- Rh in Fm-3m, cleavage through a sheet of Nb on Rh sites in the (111) plane, 4.0 Nb per nm² or 1 per 4 primitive cells of the plane, neutral cell, cut between atomic planes 2.19 Å apart: r2SCAN (remark: not checked against measurements; r2SCAN probably overstates the clean faces' magnetism) energy per unit cross-sectional area to cleave into two relaxed surfaces 4.76 J/m²